First-principles data

compound, space group, system, theory, result
scheelite-type YVO4 (001) surface, -, film 8.3 angstroms in thickness, PET-OMat-S (machine-learned potential), surface energy 0.6 J/m²
BiSbTe3, R3m, "2D form, layer count 3", PET-OMAD-S+D3(BJ) (machine-learned potential), cleavage energy 0.8 J/m²
ZrN, P63/mmc, -, optB86b-vdW, density of states within about 0.2 eV of the Fermi level 0.254 states/eV per atom
Sn2STe (010) surface, Cm, film 8.5 angstroms in thickness, optB88-vdW, electron affinity 4.0 eV
Pd2Zn, Pnma, "(010) surface, 6.3 Å film", PBE, work function 4.7 eV
Sn2S2SeTe, P1, "neutral tellurium vacancy (site 1 of 2), 24-atom supercell, elemental reference states", rVV10, formation energy 0.5 eV
SnSiGeO6, P1, -, PBE, bulk modulus 30 GPa
fluorite-type ScH2, Fm-3m, "O substituting for H, 3.12% O", LDA, density of states within about 0.4 eV of the Fermi level 0.242 states/eV per atom
h-ScN (11-20) surface, P63/mmc, film 5.5 angstroms in thickness, PBEsol, electron affinity 2.2 eV
AgInS2, R-3m, "(11-20) surface, 7.6 Å film", LDA, electron affinity 4.2 eV
Sn3SiO8, P2, -, rigid-ion Morse (force field), shear modulus (Hill average) 99.27 GPa; Young's modulus (Hill average) 258.1 GPa; highest zone-centre vibration of the computed cell 874.8 cm⁻¹; Poisson's ratio (Hill average) 0.300; longitudinal speed of sound in a polycrystal 7.321 km/s; transverse speed of sound in a polycrystal 3.914 km/s
Zn4CdS4Se, Cm, -, PET-MAD-S 1.6 (machine-learned potential), bulk modulus 69 GPa
PbZr2SnO8, Cmm2, -, SevenNet-0+D3(BJ) (machine-learned potential), shear modulus (Hill average) 68.67 GPa; Young's modulus (Hill average) 181.5 GPa; highest zone-centre vibration of the computed cell 710.1 cm⁻¹; energy of mixing from PbSn3O8 and PbZr3O8 in the Cmmm structure 17.50 meV/atom
ZrTiN2 (110) surface, P4/mmm, film 11.1 angstroms in thickness, PBE, work function 2.4 eV
B2O3, R-3c, "2D form, 1-layer", rev-vdW-DF2, formation energy -2.4 eV per atom
TiTaNbC3, I4mm, "neutral C vacancy (next to 1 Nb, 4 Ta and 1 Ti), 30-atom cell, from the pure elements", r2SCAN, formation energy 0.7 eV